Calculations on a native Si interstitial (Siᵢ) in 4H-silicon carbide (P6₃mc) (4H polytype, charge -2, C1 symmetry, local vibrational mode: the highest of 4 found about its light atoms, mostly of atoms other than the defect's Si) with RPBE at r2SCAN's lattice (remark: further local modes may be missing; may lie within the host's longitudinal optical band) yield a harmonic wavenumber of 958 cm-1.

Calculations on a Ga atom (neighbours O at 1.86, 1.87, 1.91 and 2.01 Å; nearest metal Zn at 2.91 Å; 5.91 Å from the defect) at an O vacancy holding one H (charge 0; as H on metal; the missing O was bonded to 2 Ga and 1 Zn; nearest metals Ga at 1.8 Å, Zn at 2.0 Å, Ga at 2.9 Å, Zn at 3.0 Å and Zn at 3.1 Å) in amorphous Ga-Zn oxide (Ga:Zn = 1:1) with LAK on r2SCAN geometries (remark: a learned potential made the glass; this form is never the stable one in HSE06) yield a site-projected s spin magnetisation (PAW sphere) of 0.003 electrons, a p component of the local spin magnetization in the PAW sphere of 0.002 electrons and an on-site d spin population (PAW sphere) of 0.001 electrons.